## CuAu-type NbIr, Ba substituting for Nb, 1 in 16
GGA-PBEsol results
lattice constant a: 2.864 Å
cell parameter along the c axis: 3.882 Å
average distance from the impurity site to the 12 nearest atoms: 2.954 Å
relative variation of the volume per atom: 2.319 %

## monoclinic Cd1 Ge1 O4 Zn1 (Cm), N substituting for O (site 4 of 8), 4.17% N
r²SCAN results
lattice constant a: 17.02 Å
lattice parameter b: 3.205 Å
cell parameter along the c axis: 6.091 Å
average distance from the impurity site to the 4 nearest atoms: 2.015 Å
relative variation of the volume per atom: 0.161 %

## chalcopyrite cadmium germanium diarsenide (I-42d), Pb substituting for Ge, 1 in 8
r²SCAN results
lattice constant a: 6.022 Å
cell parameter along the c axis: 11.42 Å
average distance from the impurity site to the 4 nearest atoms: 2.686 Å
relative variation of the volume per atom: 2.318 %

## CaAuBi (Cmc21), Ge substituting for Bi, 1 in 8
r²SCAN results
lattice constant a: 4.750 Å
lattice parameter b: 8.240 Å
cell parameter along the c axis: 7.865 Å
average distance from the impurity site to the 10 nearest atoms: 3.039 Å
relative variation of the volume per atom: -2.064 %

## MgZnRhO4 (Imma), Fe substituting for Rh, 1 in 4
r²SCAN results
lattice constant a: 5.909 Å
lattice parameter b: 6.048 Å
cell parameter along the c axis: 8.341 Å
average distance from the impurity site to the 6 nearest atoms: 1.960 Å
relative variation of the volume per atom: -0.839 %

## tetragonal Ge1 Ni5 Si1 (P4/mmm), In substituting for Ge, 1 in 4
r²SCAN results
lattice constant a: 3.648 Å
cell parameter along the c axis: 6.155 Å
average distance from the impurity site to the 12 nearest atoms: 2.605 Å
relative variation of the volume per atom: 2.012 %

## tetragonal Al6 Au2 Ba2 Si3 (I4mm), Hg substituting for Al (next to 1 Al and 4 Au), 1 in 12
r²SCAN results
lattice constant a: 4.463 Å
cell parameter along the c axis: 27.44 Å
average distance from the impurity site to the 5 nearest atoms: 2.832 Å
relative variation of the volume per atom: 1.197 %

## 3R-moly disulfide (R3m), I substituting for S (site 2 of 2), 1 in 32
r2SCAN+D3(BJ) results
lattice constant a: 3.182 Å
cell parameter along the c axis: 18.75 Å
average distance from the impurity site to the 3 nearest atoms: 2.774 Å
relative variation of the volume per atom: 2.358 %

## monoclinic Bi3 S2 Sb1 Te4 (Pm)
HSE06+D3 results
lattice constant a: 7.294 Å
lattice parameter b: 4.224 Å
cell parameter along the c axis: 10.44 Å
density: 6.997 g/cm^3
mean distance to the closest neighbouring atom: 2.881 Å
conventional-cell β: 102.5 degrees

## tetragonal Nb6 Pd1 V1 (I4/mmm), Ni substituting for Pd, 1 in 4
r²SCAN results
lattice constant a: 4.594 Å
cell parameter along the c axis: 12.85 Å
average distance from the impurity site to the 8 nearest atoms: 2.747 Å
relative variation of the volume per atom: -0.756 %

## Ga3PAs2 (C2221)
HSE results
lattice constant a: 5.610 Å
lattice parameter b: 16.82 Å
cell parameter along the c axis: 5.608 Å
density: 4.896 g/cm^3
mean distance to the closest neighbouring atom: 2.404 Å
minimum interatomic distance: 2.379 Å

## cubic Ba1 Hf1 Na1 Nb1 O6 (F-43m)
r²SCAN results
lattice constant a: 8.129 Å

## hexagonal Al3 Ir1 (P63/mmc), Pd substituting for Ir, 5.56% Pd
r²SCAN results
lattice constant a: 4.273 Å
cell parameter along the c axis: 7.745 Å
average distance from the impurity site to the 11 nearest atoms: 2.685 Å
relative variation of the volume per atom: 0.127 %

## tetragonal Ba5 Bi2 O1 Te1 (P4/mmm)
r²SCAN results
lattice constant a: 5.256 Å
cell parameter along the c axis: 12.90 Å

## monoclinic Cu2 La5 Ni5 (C2/m), Y substituting for La (11-fold site), 1 in 15
r²SCAN results
lattice constant a: 14.54 Å
lattice parameter b: 3.884 Å
cell parameter along the c axis: 11.17 Å
average distance from the impurity site to the 11 nearest atoms: 2.994 Å
relative variation of the volume per atom: -0.736 %

## triclinic Tl2Se3 (dithallium triselenide) (P-1), As substituting for Se (site 2 of 2), 1 in 18
GGA-PBEsol results
lattice constant a: 6.271 Å
lattice parameter b: 6.904 Å
cell parameter along the c axis: 7.302 Å
average distance from the impurity site to the 2 nearest atoms: 2.400 Å
relative variation of the volume per atom: 0.640 %

## Cs2TeO2F4 (C2/m)
HSE results
lattice constant a: 11.08 Å
lattice parameter b: 6.347 Å
cell parameter along the c axis: 5.217 Å
density: 4.547 g/cm^3
mean distance to the closest neighbouring atom: 2.174 Å
conventional-cell β: 93.38 degrees

## triclinic Cs4 Fe4 I15 Te1 (P1)
GGA-PBEsol results
remark: not the ground state
lattice constant a: 7.252 Å
lattice parameter b: 8.124 Å
cell parameter along the c axis: 18.01 Å

## hexagonal Mo5 N8 V3 (P-6m2), In substituting for Mo (site 1 of 3), 6.67% In
r²SCAN results
lattice constant a: 2.822 Å
cell parameter along the c axis: 22.22 Å
average distance from the impurity site to the 6 nearest atoms: 2.269 Å
relative variation of the volume per atom: 1.045 %

## Hf4SnSe10 (C2/m)
r2SCAN+D3(BJ) results
lattice constant a: 32.75 Å
lattice parameter b: 3.763 Å
cell parameter along the c axis: 6.228 Å

## tetragonal Cu1 Hf4 Ir3 (I4/mmm), Zr substituting for Hf, 25% Zr
r²SCAN results
lattice constant a: 4.648 Å
cell parameter along the c axis: 12.99 Å
average distance from the impurity site to the 14 nearest atoms: 3.034 Å
relative variation of the volume per atom: 0.710 %

## hexagonal Al1 Ni1 Zr1 (P-62m), Sc substituting for Zr, 1 in 9
r²SCAN results
lattice constant a: 6.872 Å
cell parameter along the c axis: 3.479 Å
average distance from the impurity site to the 11 nearest atoms: 2.879 Å
relative variation of the volume per atom: -0.107 %

## tetragonal Al5 Ga2 In1 N8 (P-4m2)
HSE results
lattice constant a: 6.332 Å
cell parameter along the c axis: 4.464 Å

## CaFeIrP2 (I-4m2)
r²SCAN results
lattice constant a: 3.916 Å
cell parameter along the c axis: 9.827 Å